Calculated properties

formula & system & method & remark & log10 of the rate per molecule in s⁻¹ at a co-reactant partial pressure of 100 Pa and 200 °C & log10 of the rate per molecule in s⁻¹ at a co-reactant partial pressure of 100 Pa and 300 °C & log10 of the rate per molecule in s⁻¹ at a co-reactant partial pressure of 100 Pa and 400 °C \\
\hline
gas-phase reaction SnMe4 + NH3 → SnMe3(NH2) + CH4 & - & transition-state theory on ωB97M(2)//PBE0-D3(BJ) & not checked against measurements; the barrier from the reactants' complex may be much higher & -16.5 & -13.0 & -10.5 \\
the gas-phase reaction VEt4 + NH3 → VEt3(NH2) + C2H6 & - & transition-state theory on CCSD(T)//PBE0-D3(BJ) & not checked against measurements; the barrier from the reactants' complex may be much higher & -5.5 & -4.2 & -3.2 \\
gas-phase reaction Te(iPr)2 + H2O → Te(iPr)(OH) + C3H8 & - & transition-state theory on PBE0-D3(BJ) & not checked against measurements; the barrier from the reactants' complex may be much higher & -22.9 & -18.4 & -15.3 \\
gas-phase reaction Nb(NMe2)5 + NH3 → Nb(NH2)(NMe2)4 + HNMe2 & - & transition-state theory on PBE0-D3(BJ) & not checked against measurements; the barrier from the reactants' complex may be much higher & -1.4 & -0.9 & -0.5 \\
gas-phase reaction ZrCp2Cl2 + HF → ZrCpFCl2 + CpH & - & transition-state theory on CCSD(T)//PBE0-D3(BJ) & not checked against measurements; the barrier from the reactants' complex may be much higher & -9.0 & -7.0 & -5.6 \\
gas-phase reaction Mo(thd)3 + H2 → MoH(thd)2 + Hthd & thd: 2,2,6,6-tetramethyl-3,5-heptanedionato & transition-state theory on ωB97M(2)//PBE0-D3(BJ) & not checked against measurements; the saddle lies below the separated products; oxidative addition wasn't searched & -12.3 & -9.4 & -7.4 \\
gas-phase reaction Fe(dmap)2 + H2O → Fe(OH)(dmap) + Hdmap & dmap: 1-dimethylamino-2-propoxo & transition-state theory on ωB97M(2)//PBE0-D3(BJ) & not checked against measurements; the saddle lies below the separated products; a ground state's spin is unsure; the reactants first form a complex; the barrier from the reactants' complex may be much higher & 3.2 & 4.2 & 3.9 \\
the gas-phase reaction Si(nPr)(OMe)3 + H2O → Si(OH)(OMe)3 + C3H8 & - & transition-state theory on r2SCAN-D4//PBE0-D3(BJ) & not checked against measurements; the barrier from the reactants' complex may be much higher & -15.5 & -12.6 & -10.5 \\
gas-phase reaction Ru(hfac)2 + H2O → Ru(OH)(hfac) + Hhfac & hfac: hexafluoroacetylacetonato & transition-state theory on PBE0-D3(BJ) & not checked against measurements; the saddle lies below the separated products; a ground state's spin is unsure; a lower saddle may have been missed; the barrier from the reactants' complex may be much higher & -11.4 & -9.0 & -7.2 \\
gas-phase reaction TiCp(OMe)3 + HF → TiCpF(OMe)2 + MeOH & - & transition-state theory on PBE0-D3(BJ) & not checked against measurements; the reactants first form a complex; the barrier from the reactants' complex may be much higher & 3.0 & 2.8 & 2.7 \\
gas-phase reaction Ga(dmap) + H2O → Ga(OH) + Hdmap & dmap: 1-dimethylamino-2-propoxo & transition-state theory on r2SCAN-D4//PBE0-D3(BJ) & not checked against measurements; the saddle lies below the separated products; the reactants first form a complex; the barrier from the reactants' complex may be much higher & 4.1 & 4.1 & 3.8 \\
the gas-phase reaction Sn(Me-amd)2 + H2O → Sn(OH)(Me-amd) + HMe-amd & Me-amd: N,N'-dimethylacetamidinato & transition-state theory on PBE0-D3(BJ) & not checked against measurements; the saddle lies below the separated products; the reactants first form a complex; the barrier from the reactants' complex may be much higher & 4.0 & 3.6 & 3.3 \\
the gas-phase reaction Mo(OEt)6 + H2O → Mo(OH)(OEt)5 + EtOH & - & transition-state theory on PBE0-D3(BJ) & not checked against measurements; the barrier from the reactants' complex may be much higher & -5.8 & -4.5 & -3.6 \\
gas-phase reaction SiH2(NHtBu)2 + NH3 → SiH2(NH2)(NHtBu) + tBuNH2 & - & transition-state theory on ωB97M-V//PBE0-D3(BJ) & not checked against measurements; the barrier from the reactants' complex may be much higher & -11.2 & -8.9 & -7.3 \\
the gas-phase reaction AsH2(tBu) + H2O → AsH2(OH) + isobutane & - & transition-state theory on PBE0-D3(BJ) & not checked against measurements; the barrier from the reactants' complex may be much higher & -25.2 & -20.3 & -16.9 \\
gas-phase reaction W(OMe)6 + NH3 → W(NH2)(OMe)5 + MeOH & - & transition-state theory on ωB97M(2)//PBE0-D3(BJ) & not checked against measurements; the barrier from the reactants' complex may be much higher & -8.6 & -6.8 & -5.6 \\
gas-phase reaction Nb(OiPr)5 + NH3 → Nb(NH2)(OiPr)4 + iPrOH & - & transition-state theory on ωB97M(2)//PBE0-D3(BJ) & not checked against measurements; the saddle lies below the separated products; the barrier from the reactants' complex may be much higher & -1.1 & -0.7 & -0.4 \\
gas-phase reaction Ca(iPr-amd)2 + H2O → Ca(OH)(iPr-amd) + HiPr-amd & iPr-amd: N,N'-diisopropylacetamidinato & transition-state theory on ωB97M-V//PBE0-D3(BJ) & not checked against measurements; the saddle lies below the separated products; the reactants first form a complex; the barrier from the reactants' complex may be much higher & 5.2 & 6.0 & 6.4 \\
gas-phase reaction ZnF2 + NH3 → ZnF(NH2) + HF & - & transition-state theory on PBE0-D3(BJ) & not checked against measurements; the saddle lies below the separated products; the reactants first form a complex; the barrier from the reactants' complex may be much higher & 3.7 & 4.4 & 4.7 \\
gas-phase reaction Ru(EtCp)(dmpd) + H2 → Ru(EtCp)H + Hdmpd & dmpd: 2,4-dimethylpentadienyl & transition-state theory on ωB97M-V//PBE0-D3(BJ) & not checked against measurements; the saddle lies below the separated products; unsure, as CCSD(T) disagrees; oxidative addition wasn't searched & -17.2 & -13.5 & -10.9 \\
gas-phase reaction Sb(NMe2)3 + HF → SbF(NMe2)2 + HNMe2 & - & transition-state theory on CCSD(T)//PBE0-D3(BJ) & not checked against measurements; the reactants first form a complex; the barrier from the reactants' complex may be much higher & 6.3 & 5.6 & 5.2 \\
gas-phase reaction SiMe(OMe)3 + HF → SiMeF(OMe)2 + MeOH & - & transition-state theory on r2SCAN-D4//PBE0-D3(BJ) & not checked against measurements; the barrier from the reactants' complex may be much higher & -3.0 & -2.1 & -1.4 \\
gas-phase reaction CoCl2 + H2 → CoHCl + HCl & - & transition-state theory on CCSD(T)//PBE0-D3(BJ) & not checked against measurements; the saddle lies below the separated products; the program warned about an electronic state; oxidative addition wasn't searched & -9.2 & -6.6 & -4.8 \\
gas-phase reaction Ti(NEtMe)4 + NH3 → Ti(NH2)(NEtMe)3 + HNEtMe & - & transition-state theory on PBE0-D3(BJ) & not checked against measurements; the barrier from the reactants' complex may be much higher & -4.4 & -3.4 & -2.7 \\